DFT results

hydroxylated (-111) surface of monoclinic HfO2 with terminal and bridging OH coverages of 2.3 and 2.3 nm⁻², respectively, reaction Mo(CO)6 → Mo(CO)5* + CO, slab cell with a surface area of 1.31 nm²
functional: HSE06-D3(BJ)//r2SCAN+rVV10
remark: not checked against measurements
reaction energy (from the separated reactants to the adsorbed products): -0.73 eV
reaction energy (from the separated reactants to the separated products): -0.13 eV
desorption energy of the gaseous product: 0.61 eV

clean (0001) facet of Ru, reaction C2F3O2* → C2F3O* + O* at a full inhibitor layer of CF3COOH (bound by CF3COOH → C2O2F3* + ½ H2; 6.3 per nm²), slab cell with a surface area of 1.57 nm²
functional: transition-state theory on optB88-vdW//r2SCAN+rVV10
remark: r2SCAN+rVV10 missed its lab check on layers' densities and losses; faster ways of decomposing weren't searched; the loss may only thin the layer; the product can fall back, so it assumes a further step that takes 1 s; the products may lie far above their lowest places; with estimated vibrations
log10 of the net rate per site in s⁻¹, ignoring competing reactions (150 °C): -10.0
log10 of the net rate per site in s⁻¹, ignoring competing reactions (250 °C): -8.1
log10 of the net rate per site in s⁻¹, ignoring competing reactions (350 °C): -6.9

clean (111) facet of Cu, reaction Cu-[C4H11Si]* + HfCl4 → Cu-HfCl3* + [C4H11Si]Cl at a full inhibitor layer of butylsilane (bound by SiH3(nBu) → SiC4H11* + ½ H2; 6.1 per nm²), less one molecule per cell,, 10 Pa gas pressure, 1.48 nm² cell
functional: transition-state theory on r2SCAN+rVV10
remark: not checked against measurements; from a constrained structure, not a true saddle; with estimated vibrations
log10 of the net rate per site in s⁻¹, ignoring competing reactions (150 °C): -23.1
log10 of the net rate per site in s⁻¹, ignoring competing reactions (250 °C): -18.7
log10 of the net rate per site in s⁻¹, ignoring competing reactions (350 °C): -15.6

SiOCH model surface of methylated a-SiO2 (2.8 Si-CH3/nm², 1.4 OH/nm²), tricarbonyl(trimethylenemethane)ruthenium adsorbed on a full inhibitor layer of 1,3-diisopropylimidazol-2-ylidene (bound by IiPr + H* → C9H17N2*; 0.7 per nm²), slab cell with a surface area of 1.45 nm²
functional: optB88-vdW//r2SCAN+rVV10
remark: not checked against measurements; one patch of a glass that a learned potential made; the slab may have a lower form
molecular adsorption energy (negative if bound): -0.76 eV